crystal  symmetry  system  method  remark  result
Mg4Zn3CdS8  C2  -  DFT-HSE06  -  crystallographic density D_x 3.133 g/cm^3; average nearest-neighbour interatomic distance 2.388 Å; lattice parameter a 7.918 Å; cell length b 11.19 Å; c 7.921 Å; ∠(a, c) of the conventional cell 90.01 degrees
BaPd4O8  R-3m  -  DFT-HSE06  doubtful: a missing or small moment may come from starting with too little spin, or none  calculated energy band gap 0.0 eV
RhNiCu3Al5  P4mm  +2% biaxial strain in the (100) plane  DFT-r2SCAN  -  volume 13 Å^3/atom
Ir3Ni3Cd2  Pmmm  -  DFT (LDA)  -  net spin moment 0.0 μB/atom
Ni3Al5  C2/m  +3% biaxial strain in the (001) plane  DFT-r2SCAN  -  lattice parameter a 10.84 Å; cell length b 2.892 Å; c 8.698 Å; crystallographic density D_x 4.813 g/cm^3; average nearest-neighbour interatomic distance 2.479 Å; longest Ni bond length in the first coordination shell 2.892 Å
Ba2ZrNbO6  P4/mmm  -  N12  -  DOS within ~0.2 eV of E_F 0.262 states/eV per atom
WNb  Cmme  -  DFT-r2SCAN  -  volume 17 Å^3/atom
In4NP2As  Pmm2  -  PET-MAD-S 1.6 (machine-learned potential)  -  lowest zone-center optical phonon frequency (negative if imaginary) 56.99 1/cm
Hf4Ir3Au  Pm  -  DFT-PBEsol  -  volume 18 Å^3/atom
TaPtS4  P2/m  at 1 GPa  HSE06+D3(BJ)  -  volume 18 Å^3/atom
NbTaW4CN5  Pm  -  DFT-r2SCAN  -  DOS within ~0.4 eV of E_F 0.357 states/eV per atom
Zr5FeZn4  P4/mmm  -  DFT-r2SCAN  without LO-TO splitting  highest Γ-point phonon frequency 215 1/cm
Ta2MnPt9  P4/mmm  -  DFT-HSE06  -  volume 15 Å^3/atom
AuCu2Li  I-4m2  +1.6% biaxial strain in the (110) plane  DFT (LDA)  -  DOS within ~0.2 eV of E_F 0.264 states/eV per atom; average Fermi velocity 9.729 10⁵ m/s
carbon dioxide  Cmce  at 2 GPa  r2SCAN+rVV10  doubtful  change in cell volume -11.00 %
Pd2Pt2Si  Cmmm  -  RPA@r2SCAN  -  enthalpy of formation -0.4 eV per atom
Pb2Mg2SeTe3  P-4m2  -  MS1  -  enthalpy of formation -0.6 eV per atom
CSe2  P42/mnm  at 1.5 GPa  HSE06+D3  -  change in cell volume -22.63 %
CaInCuS3  Cmcm  -  DFT-r2SCAN  -  conduction-band effective mass 0.61 m0
CdCoRhO4  Pnma  -  PBE+U  -  largest local spin magnetic moment μ_spin 0.000 μB
ordered Ta0.75Nb0.25Mo  P4/mmm  -  DFT (LDA)  -  DOS within ~0.2 eV of E_F 0.654 states/eV per atom
AgAu7CuSn2  Cm  -0.75% uniaxial strain along [100]  DFT-r2SCAN  -  volume 19 Å^3/atom
Rb2SiH6  Fm-3m  -  DFT-HSE06  -  calculated direct band gap 3.569 eV; G_H 10.03 GPa; VRH Young's modulus 25.30 GPa; c11 30.75 GPa; c12 11.03 GPa; c44 10.15 GPa
LaCuO3  R-3c  +1% biaxial strain in the (0001) plane  PBEsol+DMFT  -  maximum dynamically screened moment of a d shell in the paramagnetic state 0.113 μB; largest instantaneous d-shell moment m_inst 0.939 μB; quasiparticle mass renormalization 1.323